First-principles data

Calculations on SiSe2 [P-3m1] (+0.75% biaxial strain in the (0001) plane) with LDA yield an energy relative to the unstrained cell of 1.384 meV/atom and a mean in-plane stress, positive in tension of 1.451 GPa.
With MACE-MPA-0+D3(BJ) (machine-learned potential), we obtain for Ga5As2Sb3 [I-4m2] (+2.4% uniaxial strain along [110], other dimensions held) an energy relative to the unstrained cell of 3.559 meV/atom and a uniaxial stress, positive in tension of 1.796 GPa.
With SevenNet-l3i5 (machine-learned potential), we obtain for SnCuAgTe3 [P21/m] (-0.8% [100] uniaxial strain) an energy relative to the unstrained cell of 0.291 meV/atom and a uniaxial stress, positive in tension of -0.372 GPa.
With PBEsol, we obtain for Li3PSe4 [Pmn21] (biaxial ε_∥ = -2.4%, (010) plane) an energy relative to the unstrained cell of 2.780 meV/atom and a mean in-plane stress, positive in tension of -0.811 GPa.
Calculations on stannite SnCdCu2Se4 (+2.25% shear, axes [100] and [001]) with PET-MAD-S 1.6 (machine-learned potential) yield an energy relative to the unstrained cell of 1.183 meV/atom and a shear stress of 0.671 GPa.
Calculations on ordered Ta0.5Nb0.5Pd3 [P-6m2] (biaxial ε_∥ = -2%, (11-20) plane) with PET-MAD-S 1.6 (machine-learned potential) yield an energy relative to the unstrained cell of 11.63 meV/atom and a mean in-plane stress, positive in tension of -6.183 GPa.
Calculations on Al4GaN2P3 [R3m] (biaxial ε_∥ = -1.6%, (10-10) plane) with PBEsol yield an energy relative to the unstrained cell of 5.499 meV/atom and a mean in-plane stress, positive in tension of -3.441 GPa.
With MACE-MPA-0 (machine-learned potential), we obtain for AuCaAs [P-6m2] (-2.4% [1-100] uniaxial strain) an energy relative to the unstrained cell of 3.913 meV/atom and a uniaxial stress, positive in tension of -2.281 GPa.
With PET-OMAD-S+D3(BJ) (machine-learned potential), we obtain for Mo2WS2Se4 [Cm] (biaxial ε_∥ = -2.4%, (001) plane) an energy relative to the unstrained cell of 10.71 meV/atom and a mean in-plane stress, positive in tension of -4.293 GPa.
With PET-OMat-S (machine-learned potential), we obtain for ordered In0.25Ga0.5Al0.25As [Pm] (uniaxial ε_[100] = +1.5%, ε_⊥ = 0) an energy relative to the unstrained cell of 1.832 meV/atom and a uniaxial stress, positive in tension of 1.552 GPa.
With CHGNet 0.3.0 (machine-learned potential), we obtain for WC-type NbN [P-6m2] (+1.5% shear, axes [0001] and [11-20]) an energy relative to the unstrained cell of 0.483 meV/atom and a shear stress of 0.934 GPa.
Calculations on TiMg2SiN4 [Pmn21] (+1.5% (001) biaxial strain, out-of-plane dimension fixed) with r2SCAN yield an energy relative to the unstrained cell of 6.086 meV/atom and a mean in-plane stress, positive in tension of 5.827 GPa.